Computed values

* AgBiO4Zn (Imma): r²SCAN mean atoms-in-molecules (AIM) charge on Ag 0.70 e, mean atoms-in-molecules (AIM) charge on Bi 2.46 e, mean atoms-in-molecules (AIM) charge on Zn 1.36 e, mean atoms-in-molecules (AIM) charge on O -1.13 e
* Cs2Cu2PaSe4 (C2/m): r2SCAN+rVV10 mean atoms-in-molecules (AIM) charge on Cs 0.77 e, mean atoms-in-molecules (AIM) charge on Cu 0.36 e, mean atoms-in-molecules (AIM) charge on Pa 2.05 e, mean atoms-in-molecules (AIM) charge on Se -1.08 e
* Al2Ba2Sb4Sr (C2/m): r2SCAN+rVV10 mean atoms-in-molecules (AIM) charge on Ba 1.32 e, mean atoms-in-molecules (AIM) charge on Sr 1.39 e, mean atoms-in-molecules (AIM) charge on Al 1.58 e, mean atoms-in-molecules (AIM) charge on Sb -1.79 e
* AgSb2 (P21/c): r2SCAN+rVV10 mean atoms-in-molecules (AIM) charge on Ag -0.03 e, mean atoms-in-molecules (AIM) charge on Sb 0.02 e
* BiMg (P2_12_12_1): r2SCAN+rVV10 mean atoms-in-molecules (AIM) charge on Mg 1.49 e, mean atoms-in-molecules (AIM) charge on Bi -1.49 e
* KIn(SeO3)2 (Pnma): r²SCAN mean atoms-in-molecules (AIM) charge on K 0.88 e, mean atoms-in-molecules (AIM) charge on In 2.07 e, mean atoms-in-molecules (AIM) charge on Se 2.07 e, mean atoms-in-molecules (AIM) charge on O -1.18 e
* AgF4Y (Cmmm): r²SCAN mean atoms-in-molecules (AIM) charge on Ag 0.81 e, mean atoms-in-molecules (AIM) charge on Y 2.40 e, mean atoms-in-molecules (AIM) charge on F -0.80 e
* AsDyTe (Pnma): r²SCAN mean atoms-in-molecules (AIM) charge on Dy 1.71 e, mean atoms-in-molecules (AIM) charge on As -0.64 e, mean atoms-in-molecules (AIM) charge on Te -1.07 e
* Ca3Pd2Pt7 (R-3m): r²SCAN mean atoms-in-molecules (AIM) charge on Ca 1.45 e, mean atoms-in-molecules (AIM) charge on Pd -0.21 e, mean atoms-in-molecules (AIM) charge on Pt -0.56 e
* Cl5ORb2Ta (I4mm): r2SCAN+rVV10 mean atoms-in-molecules (AIM) charge on Rb 0.89 e, mean atoms-in-molecules (AIM) charge on Ta 2.65 e, mean atoms-in-molecules (AIM) charge on O -1.02 e, mean atoms-in-molecules (AIM) charge on Cl -0.68 e
* Na2Pa2Te5 (Cmce): r2SCAN+rVV10 mean atoms-in-molecules (AIM) charge on Na 0.86 e, mean atoms-in-molecules (AIM) charge on Pa 1.79 e, mean atoms-in-molecules (AIM) charge on Te -1.06 e
* Na2O6PoTi (R3): r²SCAN mean atoms-in-molecules (AIM) charge on Na 0.89 e, mean atoms-in-molecules (AIM) charge on Ti 2.33 e, mean atoms-in-molecules (AIM) charge on Po 2.96 e, mean atoms-in-molecules (AIM) charge on O -1.18 e
* Nb2O6Sn (R3m): r²SCAN mean atoms-in-molecules (AIM) charge on Sn 1.49 e, mean atoms-in-molecules (AIM) charge on Nb 2.87 e, mean atoms-in-molecules (AIM) charge on O -1.21 e
* Fe4OF7 (Cc): r2SCAN+U mean atoms-in-molecules (AIM) charge on Fe 1.70 e, mean atoms-in-molecules (AIM) charge on O -1.20 e, mean atoms-in-molecules (AIM) charge on F -0.80 e
* MgSmTl (P-62m): r²SCAN mean atoms-in-molecules (AIM) charge on Sm 1.37 e, mean atoms-in-molecules (AIM) charge on Mg 1.33 e, mean atoms-in-molecules (AIM) charge on Tl -2.70 e
* In2S2Se (I4_1md): r2SCAN+rVV10 mean atoms-in-molecules (AIM) charge on In 1.24 e, mean atoms-in-molecules (AIM) charge on Se -0.73 e, mean atoms-in-molecules (AIM) charge on S -0.88 e
* HgLa2O4 (C2/m): r²SCAN mean atoms-in-molecules (AIM) charge on La 2.14 e, mean atoms-in-molecules (AIM) charge on Hg 0.82 e, mean atoms-in-molecules (AIM) charge on O -1.28 e
* AgGaTe2 (P2_1/c): r2SCAN+rVV10 mean atoms-in-molecules (AIM) charge on Ag 0.17 e, mean atoms-in-molecules (AIM) charge on Ga 0.70 e, mean atoms-in-molecules (AIM) charge on Te -0.43 e
* Au2BiSbSr (P2_1/m): r2SCAN+rVV10 mean atoms-in-molecules (AIM) charge on Sr 1.47 e, mean atoms-in-molecules (AIM) charge on Au -0.77 e, mean atoms-in-molecules (AIM) charge on Bi 0.04 e, mean atoms-in-molecules (AIM) charge on Sb 0.03 e
* Ce3N6U (R-3): r²SCAN mean atoms-in-molecules (AIM) charge on Ce 2.09 e, mean atoms-in-molecules (AIM) charge on U 2.52 e, mean atoms-in-molecules (AIM) charge on N -1.47 e
* BrCoF (C2/m): r2SCAN+U+rVV10 mean atoms-in-molecules (AIM) charge on Co 1.34 e, mean atoms-in-molecules (AIM) charge on Br -0.56 e, mean atoms-in-molecules (AIM) charge on F -0.78 e
* trirutile-type MnO6Sb2: r2SCAN+U mean atoms-in-molecules (AIM) charge on Mn 1.60 e, mean atoms-in-molecules (AIM) charge on Sb 3.09 e, mean atoms-in-molecules (AIM) charge on O -1.30 e
* LaPd2Sb2Sr (P6_3/mmc): r2SCAN+rVV10 mean atoms-in-molecules (AIM) charge on Sr 1.44 e, mean atoms-in-molecules (AIM) charge on La 1.63 e, mean atoms-in-molecules (AIM) charge on Pd -0.82 e, mean atoms-in-molecules (AIM) charge on Sb -0.71 e
* Co3Sc2Zn (R-3m): r²SCAN mean atoms-in-molecules (AIM) charge on Sc 1.47 e, mean atoms-in-molecules (AIM) charge on Co -0.78 e, mean atoms-in-molecules (AIM) charge on Zn -0.61 e
* Ni3Sc2Zn2 (R-3m): r²SCAN mean atoms-in-molecules (AIM) charge on Sc 1.51 e, mean atoms-in-molecules (AIM) charge on Ni -0.92 e, mean atoms-in-molecules (AIM) charge on Zn -0.12 e
* CNi6W6 (Fd-3m): r²SCAN mean atoms-in-molecules (AIM) charge on W 0.66 e, mean atoms-in-molecules (AIM) charge on Ni -0.37 e, mean atoms-in-molecules (AIM) charge on C -1.74 e
* IrLi2Mg2NiSn2 (P-4m2): r²SCAN mean atoms-in-molecules (AIM) charge on Li 0.84 e, mean atoms-in-molecules (AIM) charge on Mg 1.56 e, mean atoms-in-molecules (AIM) charge on Ni -1.26 e, mean atoms-in-molecules (AIM) charge on Ir -2.39 e, mean atoms-in-molecules (AIM) charge on Sn -0.58 e
* Al2Ba2GaPt (P4mm): r²SCAN mean atoms-in-molecules (AIM) charge on Ba 1.08 e, mean atoms-in-molecules (AIM) charge on Pt -3.09 e, mean atoms-in-molecules (AIM) charge on Ga -1.74 e, mean atoms-in-molecules (AIM) charge on Al 1.34 e
* CaPtSb (Pnma): r²SCAN mean atoms-in-molecules (AIM) charge on Ca 1.41 e, mean atoms-in-molecules (AIM) charge on Pt -1.32 e, mean atoms-in-molecules (AIM) charge on Sb -0.09 e
* LaTeCl (Pnma): r2SCAN+rVV10 mean atoms-in-molecules (AIM) charge on La 1.88 e, mean atoms-in-molecules (AIM) charge on Te -1.10 e, mean atoms-in-molecules (AIM) charge on Cl -0.78 e
* STi3 (P4_2/n): r²SCAN mean atoms-in-molecules (AIM) charge on Ti 0.63 e, mean atoms-in-molecules (AIM) charge on S -1.88 e
* C4Er2Fe (Ibam): r²SCAN mean atoms-in-molecules (AIM) charge on Er 1.84 e, mean atoms-in-molecules (AIM) charge on Fe 0.62 e, mean atoms-in-molecules (AIM) charge on C -1.08 e